Simulation summary

When GaSe (phase not stated) is measured, the electron affinity is 3.35 eV. A sheet of GaSe (C2/m) (2 layers) was studied in r²SCAN, where its E$_{vac}$ − E$_{CBM}$ equals 3.62 eV.

Within LDA, MnCdTe$_{2}$ (P$\bar{3}$m1, trigonal) is found to have a density of electronic states g(E) within roughly 0.2 eV on either side of the Fermi level of 0.684 states/eV per atom, an average Fermi velocity of 3.720 10⁵ m/s, a spin polarization near the Fermi level of -10.27 % and a largest local magnetic moment (spin contribution) of 3.798 Bohr magnetons.

Within PBE, a (311) slab of gold (~9 Å thick, outermost Au replaced by Ag) is found to have a density of electronic states g(E) within roughly 0.2 eV on either side of the Fermi level of 0.317 states/eV per atom.

PtPd(100) surface (P4/nmm, tetragonal) (8.2 Å thick layer) was studied in EAM (force field), where its surface energy per unit area equals 2.13 J/m2.